Calculated properties

strontium hafnium manganese oxide (Sr2HfMnO6) in P4/mmm, -3% uniaxial strain along [001] by GGA-PBE (remark: not the ground state) -> theoretical bandgap 0.00 eV
ordered In0.4Ga0.6P in R3m by GGA-PBEsol -> directionally averaged hole effective mass (harmonic mean) 0.205 m_0, G_VRH 41.66 GPa, Hill-averaged Young's modulus 105.6 GPa, elastic stiffness constant C11 136.2 GPa, elastic stiffness constant C12 45.90 GPa
ZrN (zirconium nitride) in P63/mmc, -4.5% biaxial strain in the (0001) plane by GGA-PBE -> electronic DOS in a window of about ±0.2 eV centered on the Fermi energy 0.321 states/eV per atom, strain energy Es 90.92 meV/atom, mean in-plane stress (negative in compression) -27.88 GPa
RuCo5 in C2/m, -3% biaxial strain in the (100) plane by GGA-PBEsol (remark: doubtful) -> strain energy Es 35.83 meV/atom